Simulation summary

| crystal | system | method | remark | harmonic wavenumber [cm-1] | harmonic wavenumber with D in place of H [cm-1] |
|---|---|---|---|---|---|
| Q³ α-cristobalite SiO$_2$(101) surface (4.9 SiOH nm⁻²) | band of the O-H stretch of hydrogen-bonded OH bonded to Si (one mode per cell) at the reacting site after the step O-H* + HfCp2Cl2 → O-Hf(C5H5)2Cl* + HCl, 1.6 nm² cell | r²SCAN+rVV10 | such values missed their lab check in r2SCAN+rVV10; the product may have lower forms | 3558 | 2592 |